Simulation summary

Formula	Symmetry	System	Theory	Remark	Solution energy (Pt-rich, Fe from bulk Fe) [eV]	Solution energy (Al-rich, Fe from bulk Fe) [eV]
Pt-Al compound PtAl2	Fm-3m, cubic	iron substituting for aluminum (Fe(Al)), rich limits from the elemental reference phases or the onset of spontaneous vacancy formation, neglecting secondary compound phases	RPBE on r2SCAN geometries	not checked against measurements	0.31	1.63